DFT results

| crystal | symmetry | system | functional | minimum static SCPH frequency in the supercell at 300 K with a machine-learning interatomic potential [cm^-1] | SCPH static frequency of the lowest cell-doubling phonon at 300 K with an MLIP [cm^-1] | SCPH anharmonicity parameter σ at T = 300 K with quantum nuclear motion, using a machine-learning interatomic potential | vibrational contribution to the free energy at 300 K by SCPH with a machine-learned force field (MLFF) [meV atom⁻¹] | lowest temperature of dynamical stability from SCPH with an MLIP [K] | anharmonicity measure σ^A at 300 K without zero-point motion (SCPH, machine-learned potential) |
|---|---|---|---|---|---|---|---|---|---|
| Hf<sub>2</sub>(CN<sub>2</sub>)N<sub>2</sub> | P-3m1 | temperature: 300 | PET-OMAD, anharmonic (SCPH), on a structure that the potential relaxed and DFT didn't | 18 | 18 | 0.25 | 63.0 | 0.0 | 0.25 |
| Ba<sub>2</sub>SiSe<sub>2</sub>S<sub>2</sub> | P2<sub>1</sub>/m | temperature: 300 | PET-OMAD, anharmonic (SCPH), on a structure that the potential relaxed and DFT didn't | 26 | 26 | 0.22 | -32.0 | 0.0 | 0.22 |